Simulation summary

PBE+D3 run on rhombohedral cesium germanium triiodide finished: hole eff. mass (directional harmonic avg.) = 0.137 m0
LDA (VWN) run on TaCrTe4 [P2/m] finished: total magnetic moment per atom = 0.41 μ_B/atom
DFT-PBEsol run on rock-salt tin monoselenide (remark: without LO-TO splitting) finished: highest-frequency Γ mode without LO–TO splitting = 36 cm-1
PET-OMAD-S (machine-learned potential) run on ordered In0.25Ga0.625Al0.125N [P3m1], biaxially strained by -0.8% in the (0001) plane finished: cell volume per atom = 12.1 Å3/atom
DFT-PBEsol run on ordered Sn0.125Ge0.75Si0.125 [P3m1] finished: cell volume per atom = 23.9 Å3/atom
DFT-PBE run on ordered In0.5Sc0.25Al0.25N [P3m1] finished: calculated lowest direct bandgap = 0.912 eV
DFT-r2SCAN run on AuPt [P-6m2], +0.5% axial strain in the [0001] direction finished: cell volume per atom = 16.5 Å3/atom
PBE+D3(BJ) run on ordered In0.75Ga0.25Se0.75S0.25 [P3m1], biaxially strained by +1.2% in the (0001) plane finished: cell volume per atom = 27.7 Å3/atom